Crystal	Space group	System	Functional	Remark	E_vac − E_F [eV]
Au2Ag2SnBi intermetallic	I4mm	(100) surface plane, 6.2 Å film	HSE06 hybrid DFT	doubtful	4.15
La5In3	I4/mcm	(101) surface, 11.0 Å film	r2SCAN+SOC	-	3.13
HfZrCN	P3m1	(11-20) surface, 4.8 Å film	AM05	-	2.72
Nb2CSb(11-20)	R-3m	11.4 Å film	HSE12s	-	4.03
Fe2CaSiP	-	thin film exposing the (100) face, about 8 Å thick, with Sr for the outermost Ca	r2SCAN meta-GGA	doubtful	3.35
Bi2Sb4SeTe8	-	neutral Te on the Bi site (Te(Bi)) (next to 2 Se and 4 Te) in a sheet, 30-atom cell	r2SCAN+D3(BJ)-ATM	doubtful	4.78
SrB2C2	-	thin film exposing the (100) face, about 8 Å thick ({110} on the underlying tetragonal axes), with P for the outermost B	r2SCAN meta-GGA	-	4.71
MnCoGa intermetallic	I4mm	(110) surface plane, 10.4 Å film	GGA-PBEsol	-	4.89
Ti2WB2	P4/mbm	(100) surface, 9.0 Å film	TM	-	3.98
Sn5Se4	P21/c	(010) surface, 5.7 Å film	GGA-PBEsol	doubtful	4.60
CaMg3 intermetallic	P6_3/mmc	(10-11) surface plane, 15.7 Å film	HSE06 hybrid DFT	-	3.48
RhPt2Bi4 intermetallic	-	thin film exposing the (001) face, about 12 Å thick (on the ordered crystal's own axes)	DFT-LDA	-	4.50